Formula & Symmetry & System & Method & Remark & Result \\
\hline
In3Ga2AsSb4 & Cm & - & MACE-MPA-0+D3(BJ) (machine-learned potential) & without LO-TO splitting & highest-frequency Γ mode without LO–TO splitting 233 1/cm \\
CdZnO2 (cadmium zinc oxide) & Cmc21 & - & HSE06 & - & atomic volume 13.0 Å3/atom \\
BaCdBiF & - & (100) film, about 9 Å thick (on the ordered crystal's own axes), with P for the outermost Bi & PBEsol & - & calculated energy band gap 0.46 eV \\
Ni-Al compound NiAl12 & Im-3 & neutral Al on the Ni site (Al_Ni), supercell size: 52 atoms & PBEsol & - & DOS within ~0.4 eV of EF 0.384 states/eV per atom \\
Pt2Si & P31m & Sn substituting for Pt (11-fold site), 1 in 18 & PET-OMat-S (machine-learned potential) & doubtful: the cell's symmetry or starting geometry may have kept it from a lower structure & energy of substitution 1.35 eV \\
Y2AgSe (yttrium silver selenide) & Cmcm & (110) face, 3.9 Å thick & optPBE-vdW & - & DOS within ~0.2 eV of EF 1.202 states/eV per atom \\
W-Ru compound WRu3 & I4/mmm & (100) face, 3.8 Å thick & TM & - & calculated energy band gap 0.00 eV \\
SrPt2ZnIn & I-4m2 & neutral Pt vacancy, 25-atom cell, from the pure elements & PET-MAD-S 1.6 (machine-learned potential) & - & formation energy 1.81 eV \\
Pd-Cu compound PdCu4 & C2/m & Pd-site Au (Au_Pd), 1 in every 6 substituted & MACE-MPA-0 (machine-learned potential) & - & energy of substitution 0.31 eV \\
Mn5Ge3 (manganese germanide) & Im-3m & - & r2SCAN & doubtful & atomic volume 14.6 Å3/atom \\
Cd3Ga2HfO8 (cadmium gallium hafnium oxide) & P1 & Cd-site Cu (Cu_Cd) (site 3 of 3), 1 in every 6 substituted & r2SCAN & - & net spin magnetic moment per cell 1 Bohr magnetons; maximum site-projected spin moment 0.663 Bohr magnetons \\
RbSrCl3 (rubidium strontium chloride) & Pnma & - & PBEsol & - & electron effective mass m* 0.41 mₑ \\